We ran GW (G₀W₀@PBE) on Li2TaPO6 (P4/m) and found that its calculated energy band gap is 3.55 eV.

When KLiTe (P4/nmm) is calculated with HSEsol, the calculated energy band gap is 3.27 eV.

When NiTaNbMo3 (Cmm2) (lattice parameters set to TiTaNbMo3 values) is calculated with revPBE, the calculated energy band gap is 0.00 eV.

We ran revPBE on SiTi (Fm-3m) and found that its calculated energy band gap is 0.00 eV. Experimentally, SiTi (Pnma) has a band gap of 0 eV (metallic, no gap).